Within HSE06 ΔSCF, a Si atom (bonded to 2 O at 1.62 to 1.64 Å, 1 F at 1.67 Å and 1 N at 1.73 Å; bonded to the added F; 1.8 Å into the amorphous Si4O5N2 from the interface) at an O vacancy with added F (charge +1; 0.3 Å into the amorphous Si4O5N2 from the interface) in a stack of Si₄O₅N₂/Si(001) (remark: atoms' shifts narrowly missed their lab check; one small model of the interface; the frozen core made Si's shifts 12% too large in test molecules) is found to have a Si 2p core-level shift (CLS) referenced to the same atom in the defect-free cell of 1.36 eV. Within r2SCAN+rVV10, single Sc atom on freestanding monolayer 1H-WS₂ with an O_S substitutional defect in the upper face (remark: not checked against measurements) is found to have a through-sheet diffusion barrier from above, starting at the landing site of 4.32 eV and an out-of-plane diffusion barrier across the sheet from the bottom side, from the landing site of 3.07 eV. gaseous MgCp(iPr) (name: (cyclopentadienyl)(isopropyl)magnesium) was studied in binary-encounter-Bethe (BEB) theory on Hartree-Fock orbitals with an ωB97M-V threshold (remark: not checked against measurements), where its rate coefficient for ionization by electron impact (Maxwell–Boltzmann distribution, k_BT_e = 2 eV) equals 1.1e-15 m³/s, its rate coefficient for ionization by electron impact (Maxwell–Boltzmann distribution, k_BT_e = 3 eV) equals 6.7e-15 m³/s, its rate coefficient for ionization by electron impact (Maxwell–Boltzmann distribution, k_BT_e = 5 eV) equals 3.6e-14 m³/s and its rate coefficient for ionization by electron impact (Maxwell–Boltzmann distribution, k_BT_e = 10 eV) equals 1.7e-13 m³/s. A Zn atom (in C2H5Zn; bonded to C, and to 2 O of the surface) of the adsorbed product of the step ZnEt2 → ZnEt* + Et* on bare r-TiO₂(110) (rutile phase) (adsorbate coverage of 0.87 per nm²) was studied in r2SCAN on r2SCAN+rVV10 geometries (remark: the product may have lower forms), where its Zn Bader charge (ground state) equals 1.02 e, its Bader charge of Zn with the core hole (hole charge included) equals 1.59 e and its extra electrons in the adsorbate's Bader volumes with the core hole relative to the ground state (overestimate of charge transfer) equals 0.22. the first transition state in the aqueous cleavage of the Si-O bond of SiF-O at a corner of the cube Si8O12, whose other corners bear H (a cluster model of SiO2) by HF2⁻ (3 further explicit waters, etchant at 1 mol/L, associative path; at this point: Si-F forms) was studied in ωB97M-V/SMD//B3LYP-D4, where its WBI of the Si–O bond to the leaving group equals 0.70, its q_IAO(central Si) equals 1.97 e, its IAO-derived partial atomic charge on the O being displaced equals -1.00 e and its Wiberg bond order (WBO) of the forming silicon–fluorine bond equals 0.24. Within HSE06 on r2SCAN geometries, an O atom (bonded to 3 In and 1 Ga; 2.37 Å from the defect) at interstitial H (charge +1; as a hydroxyl; nearest metals In at 2.4 Å, In at 2.6 Å, Ga at 2.8 Å, In at 2.8 Å and In at 3.0 Å) in amorphous In-Ga-O with In:Ga = 3:1 (remark: such values missed their lab check; a learned potential made the glass; includes a lasting rearrangement of the glass) is found to have a nuclear quadrupole coupling constant C_Q of ¹⁷O of 3.20 MHz. Within TASK on r2SCAN geometries, Si:Be (Fd-3m, [Be] = 7.7×10²⁰ cm⁻³, 1.56% of Si sites) (periodic dopants in the neutral charge state, lattice vectors of the r2SCAN-relaxed undoped host, spin-orbit effects omitted) (remark: not checked against measurements) is found to have a valence band maximum minus Fermi energy for the pristine crystal with an equal number of holes in the rigid-band picture of 0.445 eV and a DOS(EF) of the pristine host under equivalent rigid-band hole doping of 5.7e+21 per eV per cm³. Within r²SCAN, Si on C's site near the interface of nitrided SiO2 on the polar faces of 4H-SiC (0.7 Å into the 4H-SiC from interface 1, the Si face, (0001), of 4H-SiC against nitrided SiO2, at a site bonded to 4 Si) (remark: one site in one model; one charge is only metastable; includes a wider rearrangement of the stack; the same calculation in HSE06 missed its lab check) is found to have an Et − Ev (+2/+1), 4H-SiC of -0.41 eV. A surface Al atom (bonded to 5 O, and to Cl of the adsorbate; 1.6 Å below the adsorbate-free surface's top heavy atom) beside reacted SiH2Cl2 (split into ClH2Si (on O) and Cl (on Al)) on OH-terminated α-Al₂O₃(11̄02) with terminal and bridging OH densities of 4.1 and 4.1 nm⁻², respectively (adsorbate coverage of 0.82 per nm²) was studied in HSE06 ΔSCF on r2SCAN+rVV10 geometries (remark: its lab check passed, but had no case like this; its calibration, in a metal, may not carry over; other products may be lower), where its Al 2p3/2 binding energy (referenced to the vacuum level of the adsorbate-free surface, calibrated to one measured line) equals 79.24 eV. Ni thermal ALD on the Ni(111) surface with alternating Ni(dmap)2 and N₂H₄ pulses, Ni(dmap)2 first (doses: 10 Pa for 2 s then 100 Pa for 10 s, with 5 s purges, dmap: 1-dimethylamino-2-propoxide) was studied in a mean-field microkinetic model on RPBE//rev-vdW-DF2 (worse than guessing on published processes) (remark: this model missed its lab check; the model has no sink for the precursor's carbon, so any that stays limits growth; saturation is unsure, as dense layers rebuild the surface; no growth of Ni; that may be false, as this functional puts deposition too far uphill), where its net GPC (Ni, 100 °C) equals 0.00 atoms/nm², its net GPC (Ni, 200 °C) equals 0.00 atoms/nm², its net GPC (Ni, 300 °C) equals 0.00 atoms/nm² and its net GPC (Ni, 400 °C) equals 0.00 atoms/nm². The Zr_Ga–V_Ga pair in beta-Ga₂O₃ (on Ga bonded to 4 O at 1.84 Å on average and Ga bonded to 4 O at 1.84 Å on average, magnetization 1 μB per cell at charge +1 and 2 μB per cell at charge 0, not the lowest-energy form at charge +1) was studied in HSE (remark: it has rearranged away from the named sites; one charge is never the lowest (negative U); may be a broken-symmetry spin state; its two charges lie on unlike sites; such values missed their lab check), where its effective harmonic phonon energy of the q = +1 potential energy curve in the +1/0 configuration coordinate diagram equals 35 meV, its energy released on relaxing charge state 0 from the equilibrium geometry of charge state +1 to its own equals 1.46 eV, its Huang–Rhys factor in charge state 0, starting from the geometry of charge state +1 equals 34, its effective harmonic phonon energy of the q = 0 potential energy curve in the +1/0 configuration coordinate diagram equals 38 meV and its emission bandwidth at 0 K for electron capture by a center of charge +1 equals 0.68 eV. The Mg_Si–Si_C pair in 4H-SiC (4H polytype, charge +3, Cs symmetry, local vibrational mode: the 3rd highest of 4, mostly of atoms other than the defect's Si, in a phonon gap) was studied in RPBE at r2SCAN's lattice (remark: its lab check passed, but had no case like this), where its ω_harm equals 652 cm^-1.